compound, system, functional, remark, result
an SnS-type monolayer of GeS, "uniform polarization reversal at fixed lattice, s is the path length over all atoms", r2SCAN+rVV10, not checked against measurements, energy relative to the start at s = 0.22 Å 111.9 meV per 4-atom cell; energy relative to the start at s = 0.44 Å 408.9 meV per 4-atom cell; energy relative to the start at s = 0.69 Å 597.3 meV per 4-atom cell; energy relative to the start at s = 1.14 Å 285.6 meV per 4-atom cell; energy relative to the start at s = 1.49 Å 251.4 meV per 4-atom cell
gas-phase dissociative ionization e⁻ + Hf(NH2)(NMe2)3 → Hf(NMe2)3 + NH2⁺ + 2 e⁻, -, r2SCAN-D4//ωB97X-D3(BJ), not checked against measurements, thermochemical threshold energy at 0 K 15.49 eV
O2 molecule at an interstitial site in amorphous InGaZnO with an In:Ga:Zn ratio of 2:1:1, "at a site beside a void where it rests at charge 0 as a triplet O2 molecule, with O bonded to In at 2.54 Å, In at 2.57 Å, and O bonded to no metal, Fermi level at the conduction band minimum, against O2 gas", DFT (r2SCAN), "a learned potential made the glass; not checked against measurements, and a related check on crystals missed; without dispersion; one site in one model; includes a lasting rearrangement of the glass", formation energy (charge -2) -0.04 eV
the second transition state in the aqueous cleavage of the Ge-O bond of Ge(OH)3-OSi(OH)3 (a cluster model of SiGe's oxide) by HF with H3O⁺, "3 further explicit waters, etchant at 1 mol/L, its parts already together, associative path; at this point: H transfer", B3LYP-D4/C-PCM, -, Ge-O distance (bond to the leaving group) 1.947 Å; magnitude of the imaginary frequency 490 cm-1
CHCHCHCCH(a) → CHCCHCHC(a) + H(a) on the Cu(111) facet, -, harmonic transition-state theory on rev-vdW-DF2, this method missed its lab check on barriers, "log10 of the forward rate constant in s⁻¹ (200 °C) 2.7; log10 of the forward rate constant in s⁻¹ (300 °C) 4.5; log10 of the forward rate constant in s⁻¹ (400 °C) 5.8; log10 of the backward rate constant in s⁻¹ (300 °C, per site at unit coverages) 8.1"
Co at the coincidence interface of Cu(111) with Ti-terminated TiN(111), "most stable interstitial site, one solute atom per 0.66 nm², matched at 4:3 surface cells, rotated by 30°, TiN strained by -2.4% and -2.4%", DFT (r2SCAN), "not checked against measurements; an idealized interface, with no sites tried inside the TiN", segregation energy from a substitutional site in bulk Cu (negative if bound) 0.80 eV
*HCHO → *CH2 + *O on Ir(111) predosed with fluorine to 13.6 atoms nm⁻², 1.03 nm² surface supercell, RPBE//rev-vdW-DF2, not checked against measurements, reaction energy (each species adsorbed separately) 1.63 eV
gas-phase dissociative ionization e⁻ + VO(OMe) → VO + OCH3⁺ (rearranged) + 2 e⁻, -, ωB97M-V//ωB97X-D3(BJ), not checked against measurements, thermochemical threshold energy at 0 K 11.19 eV
"slab model of the orthorhombic Pca21 Hf0.5Zr0.5O2 (001) surface (free-standing, 2 cation layers)", "polar c axis, alternating Hf/Zr planes, 1 × (F⁻ added to the positive face, O → F on the negative face) per 26 Å² surface cell", HSE06 on r2SCAN+rVV10 geometries, "not checked against measurements; it may have no barrier to the lower form; rough, as the bare film leaves this phase; only metastable", "energy change from the bare film (per pair of charges put on the faces, taking up HF and giving off H2O, negative if favorable) -1.168 eV"
clean ruthenium (0001) versus OH-terminated amorphous HfO2 (6.7 OH/nm²), "initial uptake of HfCl4 after the inhibitor 2,2,6,6-tetramethyl-3,5-heptanedione (enol) (100 Pa; a full layer wherever it stays), precursor partial pressure 10 Pa", transition-state theory on r2SCAN+rVV10 (no better than guessing on published processes), "this method missed its lab check on sticking probabilities; first steps on ideal surfaces, not a film's selectivity; one patch of a glass that a learned potential made; the limits are for a further step that takes 1 s or no time; this approach missed its lab check on selectivity; uptake on Ru(0001) is rough", lower limit of log10 of the uptake rate on Ru(0001) over that on HfO2 (150 °C) 3.3; upper limit of log10 of the uptake rate on Ru(0001) over that on HfO2 (150 °C) 5.5
OH-terminated amorphous SiO2 (4.1 OH nm⁻²), "band of the O-H stretch of OH bonded to Si (2 modes per cell) at the reacting site before the step O-H* + SiMe3Cl → O-SiMe3* + HCl, 1.5 nm² supercell", rev-vdW-DF2, "not checked against measurements; one small patch, and a learned potential made the glass", "infrared intensity (per cell, field normal to the surface) 100 km/mol"
aqueous hydrolysis of [B(OH)3-F]⁻ at its B–F bond with the help of HF, "with 3 extra water molecules treated explicitly, 1 mol L⁻¹ etchant, via a dissociative pathway", ωB97M-V/C-PCM//B3LYP-D4, this method missed its lab check; the change with temperature is unreliable, "log10 of the Eyring rate per bond in s⁻¹ (80 °C, 1 mol/L of etchant) 7.4"
a-InGaZnO (In:Ga:Zn = 2:3:1), "O atom (neighbours Zn at 1.97 Å (which has 4 O), In at 2.10 Å (5 O), In at 2.29 Å (7 O), In at 2.34 Å (6 O); 2.83 Å from the defect) at interstitial H (charge -1; as H on metal; nearest metals Ga at 1.6 Å, In at 2.2 Å, Ga at 3.0 Å, Zn at 3.0 Å and Ga at 3.3 Å)", LAK on r2SCAN geometries, such values missed their lab check; a learned potential made the glass; usually not the lowest form at this charge; includes a lasting rearrangement of the glass, quadrupole coupling C_Q of ¹⁷O 3.61 MHz; field-gradient asymmetry η 0.22
an adatom of Sb on free-standing monolayer 1T-PtSe2, -, hybrid DFT (HSE06), depends on the cell's size; not checked against measurements, binding energy of the free neutral atom to the sheet (positive if bound) 0.92 eV
C2(ads) → 2 C(ads) on NiSi(111) (Ni/Si termination), -, optB88-vdW//rev-vdW-DF2, the same calculation in rev-vdW-DF2 missed its lab check, activation barrier from the adsorbed reactant 1.92 eV
clean tungsten (110) surface, "reaction Si(nPr)(OMe)3 → Si(nPr)(OMe)2* + OMe* (Si(nPr)(OMe)3 = trimethoxy(propyl)silane), 1.13 nm² surface unit cell", optB88-vdW//r2SCAN+rVV10, r2SCAN+rVV10 missed its lab check on barriers; the adsorbed molecule has a nearly broken bond, activation barrier (from the adsorbed state) 0.09 eV